Heusler Co2MnGe (111)/rhombohedral Ge4As2Te7 (0001) Schottky contact / r2SCAN+rVV10 with HSE06 band edges (remark: this method failed a lab check: a barrier's change between two metals on one substrate) / n-type SBH -0.09 eV
SrAuInGa2 (Imm2), 197Au Mössbauer spectrum / r2SCAN / QS(Au) -1.24 mm/s / Vzz(Au) -11.7 ×10²¹ V/m² / asymmetry parameter of the electric field gradient at Au 0.05
Cu2HgSnSe2S2 (C2) / r2SCAN / rms vibrational amplitude of Cu in the a direction at 298 K 0.141 Å / RMS atomic displacement (Cu, b axis, 298 K) 0.137 Å / r.m.s. amplitude of thermal vibration of Cu along the c-axis at T = 298 K 0.137 Å / rms vibrational amplitude of Hg in the a direction at 298 K 0.145 Å / RMS atomic displacement (Hg, b axis, 298 K) 0.152 Å / r.m.s. amplitude of thermal vibration of Hg along the c-axis at T = 298 K 0.152 Å
double perovskite NaSm2IrO6 / r2SCAN / magnitude of the Ir quadrupole coupling constant 564 MHz / highest pure quadrupole resonance frequency of iridium 284 MHz
RbZnNiCl6 (C2) / r2SCAN+U+rVV10 shifted to the HSE06 gap / direct optical absorption coefficient α at λ = 589 nm 14 per μm
NaCuTe (P4/nmm) / GW (G0W0 from r2SCAN) / calculated band-gap energy 1.93 eV
Bi2O3 (Pbcn), positive charge carriers (holes) / r2SCAN with spin–orbit coupling / highest power factor normalised by the relaxation time at 600 K 24 ×10¹⁰ W/(m K² s) / highest power factor normalised by the relaxation time at 900 K 31 ×10¹⁰ W/(m K² s)
Ta8Nb2Au (C2/m), 197Au Mössbauer spectrum / r2SCAN / QS(Au) 2.58 mm/s / Vzz(Au) 24.2 ×10²¹ V/m² / asymmetry parameter of the electric field gradient at Au 0.16
Pt2Ag13 (P-1) / r2SCAN / Vzz(Pt) -3.03 ×10²¹ V/m² / asymmetry parameter of the electric field gradient at Pt 0.66
Ca2FePt3Si4 (P-4m2) / r2SCAN / energy width of the spin-wave spectrum 130 meV
MgC2 (P42/mnm), positive charge carriers (holes) / HSE06 with spin–orbit coupling / highest power factor normalised by the relaxation time at 300 K 41 ×10¹⁰ W/(m K² s) / highest power factor normalised by the relaxation time at 600 K 81 ×10¹⁰ W/(m K² s) / highest power factor normalised by the relaxation time at 900 K 100 ×10¹⁰ W/(m K² s)
MnPtIrO6 (P-31c) / r2SCAN+U / Vzz(Ir) 13.4 ×10²¹ V/m² / asymmetry parameter of the electric field gradient at Ir 0.00
Ba2V4Te3O18 (C2/c), on the r2SCAN structure / G0W0 from r2SCAN / calculated band-gap energy 4.72 eV
HgCd2Se2S (Cmc21) / r2SCAN+rVV10 / Vzz(Hg) -3.12 ×10²¹ V/m² / asymmetry parameter of the electric field gradient at Hg 0.94 / magnitude of the Hg quadrupole coupling constant 29.2 MHz / highest pure quadrupole resonance frequency of mercury 16.6 MHz
La2Si2O7 (P1), native silicon interstitial (Si_i), in the growth that favours it most / r2SCAN with HSE06 band edges (remark: further charges may be stable) / formation energy with the Fermi level at midgap 1.46 eV
ordered CuIn0.5Ga0.5Te2 (I-4) / r2SCAN+rVV10 and r2SCAN / m_pol (holes) 0.45 m₀